| compound | space group | system | theory | remark | result |
|---|---|---|---|---|---|
| LaIr2In2 | I4/mmm | (100) surface, 6.4 Å film | r²SCAN | - | workfunction 4.04 eV |
| Ga7AlP3As5 | Cm | S substituting for P (site 3 of 3), 1 in 6 | r2SCAN+SOC | doubtful: it includes the strain energy of another functional's geometry | ΔE_sub 0.58 eV |